{"compound": "Al5As2Sb3", "space_group": "R3m", "method": "PET-MAD-S 1.6 (machine-learned potential)", "elastic constant C44 [GPa]": 29.10, "Poisson's ratio (Hill average)": 0.266, "Vickers hardness (empirical estimate) [GPa]": 4.708, "longitudinal speed of sound in a polycrystal [km/s]": 4.929, "transverse speed of sound in a polycrystal [km/s]": 2.784, "elastic Debye temperature [K]": 307.9}
{"compound": "Mn₅C₃", "space_group": "I4/mcm", "method": "MACE-MPA-0 (machine-learned potential)", "remark": "doubtful: it relaxed to a cell whose proportions differ from the given one's by over 8%", "elastic constant C44 [GPa]": 114.9, "Poisson's ratio (Hill average)": 0.357, "longitudinal speed of sound in a polycrystal [km/s]": 7.226, "transverse speed of sound in a polycrystal [km/s]": 3.404, "elastic Debye temperature [K]": 570.6}
{"compound": "CdInAsTe", "space_group": "R3m", "method": "SevenNet-0+D3(BJ) (machine-learned potential)", "elastic constant C44 [GPa]": 9.98, "Poisson's ratio (Hill average)": 0.376, "longitudinal speed of sound in a polycrystal [km/s]": 3.175, "transverse speed of sound in a polycrystal [km/s]": 1.413, "elastic Debye temperature [K]": 150.4}
{"compound": "Ir₂B₃", "space_group": "P6₃/mmc", "method": "MACE-MPA-0 (machine-learned potential)", "remark": "doubtful: it relaxed to a cell whose proportions differ from the given one's by over 8%", "elastic constant C44 [GPa]": 124.8, "Poisson's ratio (Hill average)": 0.373, "longitudinal speed of sound in a polycrystal [km/s]": 5.380, "transverse speed of sound in a polycrystal [km/s]": 2.419, "elastic Debye temperature [K]": 379.2}
{"compound": "Ti₂Ag₅", "space_group": "I4/mmm", "method": "PET-OMat-S (machine-learned potential)", "elastic constant C44 [GPa]": 44.73, "Poisson's ratio (Hill average)": 0.364, "longitudinal speed of sound in a polycrystal [km/s]": 3.862, "transverse speed of sound in a polycrystal [km/s]": 1.784, "elastic Debye temperature [K]": 229.9}
{"compound": "Ag₃Mn₃VS₈", "space_group": "R3̄m", "system": "fixed Ag₃Mn₃VSe₈ cell", "method": "GGA-PBEsol", "elastic constant C44 [GPa]": -36.36, "largest spin moment on one atom [μB]": 3.729}
{"compound": "MgBe₃Te₄", "space_group": "P4̄3m", "method": "r²SCAN", "elastic constant C44 [GPa]": 35.12, "Poisson's ratio (Hill average)": 0.271, "longitudinal speed of sound in a polycrystal [km/s]": 4.457, "transverse speed of sound in a polycrystal [km/s]": 2.500, "elastic Debye temperature [K]": 281.9}
{"compound": "Mg₂RhAl₃", "space_group": "R3̄m", "system": "P = 10 GPa", "method": "PET-OMat-S (machine-learned potential)", "elastic constant C44 [GPa]": 77.80, "Poisson's ratio (Hill average)": 0.268, "longitudinal speed of sound in a polycrystal [km/s]": 7.598, "transverse speed of sound in a polycrystal [km/s]": 4.277, "elastic Debye temperature [K]": 568.3}
{"compound": "Ga₂AlAs₂Sb", "space_group": "P3m1", "method": "GGA-PBEsol", "elastic constant C44 [GPa]": 28.28, "Poisson's ratio (Hill average)": 0.272, "Vickers hardness (empirical estimate) [GPa]": 5.104, "longitudinal speed of sound in a polycrystal [km/s]": 4.707, "transverse speed of sound in a polycrystal [km/s]": 2.635, "elastic Debye temperature [K]": 299.0}
{"compound": "La2FeIr4Si3", "space_group": "P-4m2", "method": "PET-OMat-S (machine-learned potential)", "remark": "not the ground state", "elastic constant C44 [GPa]": 68.99, "Poisson's ratio (Hill average)": 0.319, "longitudinal speed of sound in a polycrystal [km/s]": 4.585, "transverse speed of sound in a polycrystal [km/s]": 2.366, "elastic Debye temperature [K]": 302.4}
{"compound": "Mg₂Fe₃Al", "space_group": "R3̄m", "method": "GGA-PBEsol", "elastic constant C44 [GPa]": 65.45, "Poisson's ratio (Hill average)": 0.252, "longitudinal speed of sound in a polycrystal [km/s]": 6.236, "transverse speed of sound in a polycrystal [km/s]": 3.592, "elastic Debye temperature [K]": 491.5}
{"compound": "Ir₅Pd", "space_group": "P4/mmm", "method": "PET-OMat-S (machine-learned potential)", "elastic constant C44 [GPa]": 179.3, "Poisson's ratio (Hill average)": 0.266, "longitudinal speed of sound in a polycrystal [km/s]": 5.023, "transverse speed of sound in a polycrystal [km/s]": 2.834, "elastic Debye temperature [K]": 383.8}
{"compound": "In4Al3P6Sb", "space_group": "R3m", "method": "PET-OMat-S (machine-learned potential)", "elastic constant C44 [GPa]": 29.08, "Poisson's ratio (Hill average)": 0.274, "Vickers hardness (empirical estimate) [GPa]": 4.936, "longitudinal speed of sound in a polycrystal [km/s]": 5.136, "transverse speed of sound in a polycrystal [km/s]": 2.864, "elastic Debye temperature [K]": 323.7}
{"compound": "ordered CaI₁.₅Br₀.₅", "space_group": "P3̄m1", "method": "GGA-PBEsol", "elastic constant C44 [GPa]": 7.22}
{"compound": "Sc₃FeSe₆", "space_group": "R3̄", "method": "r²SCAN", "elastic constant C44 [GPa]": 24.76, "largest spin moment on one atom [μB]": 3.847, "Poisson's ratio (Hill average)": 0.332, "longitudinal speed of sound in a polycrystal [km/s]": 4.610, "transverse speed of sound in a polycrystal [km/s]": 2.314, "elastic Debye temperature [K]": 268.0}
{"compound": "Co₂MgSi", "space_group": "Fm3̄m", "method": "HSE", "elastic constant C44 [GPa]": 133.9, "Poisson's ratio (Hill average)": 0.220, "longitudinal speed of sound in a polycrystal [km/s]": 7.574, "transverse speed of sound in a polycrystal [km/s]": 4.537, "elastic Debye temperature [K]": 670.7}
{"compound": "GdInSe₂", "space_group": "R3̄m", "method": "MACE-MPA-0 (machine-learned potential)", "elastic constant C44 [GPa]": 19.22, "Poisson's ratio (Hill average)": 0.230, "longitudinal speed of sound in a polycrystal [km/s]": 3.115, "transverse speed of sound in a polycrystal [km/s]": 1.845, "elastic Debye temperature [K]": 196.1}
{"compound": "Ta₂Mn₃Au", "space_group": "P6₃/mmc", "method": "MACE-MPA-0 (machine-learned potential)", "elastic constant C44 [GPa]": 45.65, "Poisson's ratio (Hill average)": 0.395, "longitudinal speed of sound in a polycrystal [km/s]": 4.498, "transverse speed of sound in a polycrystal [km/s]": 1.877, "elastic Debye temperature [K]": 260.2}
{"compound": "CsNa₂BiSe₄", "space_group": "I4̄2m", "method": "PET-OMat-S (machine-learned potential)", "elastic constant C44 [GPa]": 5.61, "Poisson's ratio (Hill average)": 0.317, "longitudinal speed of sound in a polycrystal [km/s]": 2.438, "transverse speed of sound in a polycrystal [km/s]": 1.262, "elastic Debye temperature [K]": 127.2}
{"compound": "ZnTe", "space_group": "R3m", "method": "PET-MAD-S 1.6+D3(BJ) (machine-learned potential)", "elastic constant C44 [GPa]": 20.12, "Poisson's ratio (Hill average)": 0.291, "longitudinal speed of sound in a polycrystal [km/s]": 3.773, "transverse speed of sound in a polycrystal [km/s]": 2.050, "elastic Debye temperature [K]": 224.3, "expt.": "ZnTe (F-43m): Poisson's ratio 0.31, longitudinal speed of sound 3.8 km/s (298 K), Debye temperature 219.3 K (calorimetric, extrapolated to 0 K)"}
{"compound": "TlRbLa₂O₄", "space_group": "P6̄m2", "method": "MACE-MPA-0 (machine-learned potential)", "elastic constant C44 [GPa]": 12.47, "Poisson's ratio (Hill average)": 0.351, "longitudinal speed of sound in a polycrystal [km/s]": 3.785, "transverse speed of sound in a polycrystal [km/s]": 1.814, "elastic Debye temperature [K]": 224.1}
{"compound": "Hf5MoCu2", "space_group": "I4/mmm", "method": "MACE-MPA-0 (machine-learned potential)", "elastic constant C44 [GPa]": 51.90, "Poisson's ratio (Hill average)": 0.393, "longitudinal speed of sound in a polycrystal [km/s]": 3.681, "transverse speed of sound in a polycrystal [km/s]": 1.546, "elastic Debye temperature [K]": 195.4}
{"compound": "FeCo₄Sn₅", "space_group": "P4/mmm", "method": "SevenNet-l3i5 (machine-learned potential)", "elastic constant C44 [GPa]": 37.63, "Poisson's ratio (Hill average)": 0.370, "longitudinal speed of sound in a polycrystal [km/s]": 3.917, "transverse speed of sound in a polycrystal [km/s]": 1.778, "elastic Debye temperature [K]": 238.2}
{"compound": "TiWAs", "space_group": "P6̄2m", "method": "MACE-MPA-0 (machine-learned potential)", "elastic constant C44 [GPa]": 77.91, "Poisson's ratio (Hill average)": 0.362, "longitudinal speed of sound in a polycrystal [km/s]": 5.377, "transverse speed of sound in a polycrystal [km/s]": 2.503, "elastic Debye temperature [K]": 335.6}
{"compound": "BeMg₃S₄", "space_group": "I4̄2m", "method": "PET-OMAD-S (machine-learned potential)", "elastic constant C44 [GPa]": 31.14, "Poisson's ratio (Hill average)": 0.337, "longitudinal speed of sound in a polycrystal [km/s]": 6.591, "transverse speed of sound in a polycrystal [km/s]": 3.269, "elastic Debye temperature [K]": 401.4}
{"compound": "Y₃PdAg₂", "space_group": "P4/mmm", "method": "MACE-MPA-0 (machine-learned potential)", "elastic constant C44 [GPa]": 30.59, "Poisson's ratio (Hill average)": 0.308, "longitudinal speed of sound in a polycrystal [km/s]": 3.935, "transverse speed of sound in a polycrystal [km/s]": 2.072, "elastic Debye temperature [K]": 240.7}
{"compound": "Ba₄Sb₂S", "space_group": "I4/mmm", "method": "PET-MAD-S 1.6 (machine-learned potential)", "elastic constant C44 [GPa]": 5.41, "Poisson's ratio (Hill average)": 0.310}
{"compound": "CuHg₂GaS₄", "space_group": "I4̄2m", "method": "GGA-PBEsol", "elastic constant C44 [GPa]": 31.01, "Poisson's ratio (Hill average)": 0.357, "longitudinal speed of sound in a polycrystal [km/s]": 4.026, "transverse speed of sound in a polycrystal [km/s]": 1.898, "elastic Debye temperature [K]": 227.4}
{"compound": "MnS", "space_group": "P42/mnm", "system": "on the lattice of CdS", "method": "PET-OMat-S (machine-learned potential)", "elastic constant C44 [GPa]": 14.84, "Poisson's ratio (Hill average)": 0.292, "longitudinal speed of sound in a polycrystal [km/s]": 4.578, "transverse speed of sound in a polycrystal [km/s]": 2.482, "elastic Debye temperature [K]": 273.2, "expt.": "unstrained MnS (NaCl type, Fm-3m): Debye temperature 299 K (298 K, diffraction, X-ray Debye-Waller factors)"}
{"compound": "bcc Y", "space_group": "Im3̄m", "system": "P = 2 GPa", "method": "HSE", "elastic constant C44 [GPa]": 16.62, "Poisson's ratio (Hill average)": 0.416, "expt.": "Y (hcp, P63/mmc) at ambient pressure: Poisson's ratio 0.265"}
{"compound": "Fe₃Mn₂", "space_group": "I4/mmm", "method": "MEAM (force field)", "elastic constant C44 [GPa]": 99.56, "Poisson's ratio (Hill average)": 0.306, "longitudinal speed of sound in a polycrystal [km/s]": 5.681, "transverse speed of sound in a polycrystal [km/s]": 3.005, "elastic Debye temperature [K]": 437.6}
{"compound": "Ag6BiPS6", "space_group": "R3", "method": "PET-OMAD-S (machine-learned potential)", "elastic constant C44 [GPa]": 8.52, "Poisson's ratio (Hill average)": 0.406, "longitudinal speed of sound in a polycrystal [km/s]": 2.845, "transverse speed of sound in a polycrystal [km/s]": 1.132, "elastic Debye temperature [K]": 138.4}